Calculated properties

## ZnPbLi2S4 (I-4, tetragonal)
r²SCAN+rVV10 results
calculated bandgap energy: 1.50 eV

## Ti3La2O9 (Cm, monoclinic)
hybrid DFT (HSE06) results
calculated bandgap energy: 3.68 eV